Simulation summary

At the r²SCAN level, ZrIrPdGa in I-4m2, #119 shows a shear modulus of 55.8 GPa, a Young's modulus of 153 GPa, a Poisson ratio of 0.37, a density of 11.9 g/cm³, a hydrostatic bulk modulus of 193 GPa and a universal anisotropy index of 3.0.